Calculated properties

Calculations on CrN in P-6m2 with r²SCAN yield a perceptual lightness L* of 73, a CIELAB a* of -1, a colour coordinate b* of 1 and a CIE 1976 a,b chroma of 1.
With r²SCAN, we obtain for Y4RhPd3 in Pmm2 a reflectance at 450 nm of 47 %, a reflectance at 550 nm of 51 %, a reflectance at 633 nm of 53 % and a reflectance at 650 nm of 54 %.
Calculations on KPuS2 in R-3m with r²SCAN+rVV10 yield a valence-band hole effective mass within the ab plane of 0.47 m0 and a hole mass parallel to the c-axis of 5.6 m0.
With r²SCAN, we obtain for Sr2Au4ZnSi3 in P-4m2 a mean Bader charge on strontium atoms of 1.42 e, a mean Bader charge on gold atoms of -1.06 e, a mean Bader charge on zinc atoms of 0.38 e and a mean Bader charge on silicon atoms of 0.33 e.